We ran r2SCAN+rVV10 on the reaction Hf(NMe2)4 → C8H23HfN4* + H* (by C-H scission; Hf(NMe2)4 = tetrakis(dimethylamido)hafnium) at a full inhibitor layer of 1,2,4-triazole (bound by triazole → C2H2N3* + ½ H2; 5.4 per nm²), less one molecule per cell, on bare Cu(111) (1.48 nm² cell) (remark: the inhibitors move aside, over an unknown barrier) and found that its Bader charge of the reacting Cu atom at the transition state is 0.05 e, its Bader charge of the reacting C atom at the transition state is 0.56 e and its Bader charge of the reacting H atom at the transition state is -0.15 e.